Within B2GP-PLYP-D3(BJ)//ωB97X-D3(BJ), the gas-phase dissociation Rh(allyl)(CO) → Rh(CO) + allyl (remark: not checked against measurements) is found to have a bond dissociation energy at 0 K of 3.07 eV.

Within B2GP-PLYP-D3(BJ)//ωB97X-D3(BJ), the gas-phase dissociation AlH2(NiPr2) → AlH2 + NiPr2 (remark: not checked against measurements) is found to have a bond dissociation energy at 0 K of 4.00 eV.

Within ωB97M-V//ωB97X-D3(BJ), the gas-phase dissociation Si(NsBu2) → Si + NsBu2 (remark: not checked against measurements) is found to have a bond dissociation energy at 0 K of 3.80 eV.

the gas-phase dissociation MoCl2(OMe) → MoCl(OMe) + Cl was studied in CCSD(T)//ωB97X-D3(BJ) (remark: not checked against measurements), where its bond dissociation energy at 0 K equals 4.19 eV.